Calculated properties

| compound | case | functional | ¹⁷O Fermi contact term [MHz] | ¹⁷O axial hyperfine parameter b with A∥ = a + 2b [MHz] | ¹⁷O quadrupole coupling constant [MHz] | asymmetry parameter of the electric-field-gradient (EFG) tensor | net spin within the atom's Voronoi cell [electrons] | local s-channel spin population (PAW-sphere projection) [electrons] |
|---|---|---|---|---|---|---|---|---|
| m-hafnia | indium at the hafnium position complexed with a missing oxygen atom, charge +2, spin 1/2, on the O site with 3 Hf at a mean 2.08 Å, about C1 symmetry, nucleus: O with 2 Hf at 2.19 to 2.27 Å, 1 In at 2.20 Å and 1 O at 2.50 Å, with the most spin | HSE06 hybrid DFT | -49.7 | -117 | -12.9 | 0.26 | 0.777 | 0.012 |